{"compound": "KRbNiO2", "space_group": "Cmcm", "method": "r2SCAN", "remark": "doubtful: it includes the strain energy of another functional's geometry", "ΔE_mix vs. I4/mmm Rb2NiO2 and I4/mmm K2NiO2 [meV atom⁻¹]": 7.581}